Computed values

formula; symmetry; theory; ⟨ε2^inter⟩ (λ = 800–2500 nm); average 700–1350 nm optical absorption per particle volume for a small spherical nanoparticle in water [μm² per μm³]; average 400–700 nm optical absorption per particle volume for a small spherical nanoparticle in water [μm² per μm³]
L21 TbCu₂In; -; r²SCAN+rVV10; 22.2; 7.0; 16.8
BaNb₄O₆; No. 123; r2SCAN; 7.4; 5.8; 16.8
Er₅Ni₃Al₃Ge₄; No. 59; r2SCAN; 27.8; 4.3; 12.8
Ti₃TaAl₂C₂; No. 156; r2SCAN; 27.9; 6.1; 12.4
Hf₃TiC₄; No. 221; r2SCAN; 25.1; 6.5; 14.6
LaMg₄Zn₂; No. 65; r2SCAN; 39.7; 4.5; 15.9
Fe₁₃Ga₃; No. 221; r2SCAN; 35.1; 5.8; 16.4
MnCuSb₂; No. 164; r2SCAN; 45.3; 3.8; 16.5
Ni₄SiB; No. 11; r2SCAN; 35.5; 4.7; 15.1
Pt₂Cu₃; No. 166; r2SCAN; 44.9; 3.0; 18.8
Pt₂InGa; No. 59; r2SCAN; 20.4; 7.1; 15.7
HoRu₃C; No. 221; r2SCAN; 23.2; 6.64; 8.7
Cr₃AlC₂; No. 194; r2SCAN; 35.3; 5.76; 14.2
Ta₂Ni₉Cu; No. 123; r2SCAN; 45.3; 2.5; 9.4
Ca₃Pt₄Al₇; No. 12; r2SCAN; 47.1; 4.0; 20.9
Zr₂CS MAX phase; -; r2SCAN; 34.5; 5.7; 22.2
Zr₃TlS; No. 63; r2SCAN; 30.5; 5.2; 15.1
Ca₂Pd₂Bi; No. 71; r2SCAN; 12.9; 6.5; 19.7
Ba₄Sn₂Bi₅; No. 10; r2SCAN; 24.0; 7.0; 17.1
TiW₇; No. 123; r2SCAN; 35.2; 4.3; 11.7
Sc6Sn2O; Fm-3m; r2SCAN; 32.2; 9.7; 16.8
μ-Ta₇Fe₆; -; r2SCAN; 61.2; 3.64; 11.5
Co2TiGe; Fm-3m; r2SCAN; 8.4; 2.33; 4.8
ErNi5H6; P3m1; r2SCAN; 33.4; 7.4; 24.7
Nd₂Zn₆Ge₃; No. 189; r2SCAN; 20.0; 2.14; 8.3
MnCoGa; I4mm; r2SCAN; 9.4; 9.3; 12.1
Y5GaTe4; I4/m; r²SCAN+rVV10; 7.5; 11.1; 17.9
Mn₂FeAl₃; No. 123; r2SCAN; 36.7; 5.0; 17.9
Sc4BSe3; Cmmm; r2SCAN; 7.1; 7.3; 15.9
CaNi₂Cu₃; No. 65; r2SCAN; 36.4; 4.3; 17.3
SmFeCo; Imma; r2SCAN; 39.5; 4.1; 12.5
Y₁₀In₃Bi₃; No. 189; r²SCAN+rVV10; 24.9; 5.3; 17.4